Calculated properties

| formula | system | method | remark | local magnetic moment on the Li atom from Hirshfeld partitioning [Bohr magnetons] | total spin moment M_tot [Bohr magnetons] |
|---|---|---|---|---|---|
| single Li atom on a pristine graphene monolayer without a substrate | at the highest point of the minimum-energy path through the sheet | r2SCAN+rVV10 | the spin state depends on the k-mesh | 0.00 | 0 |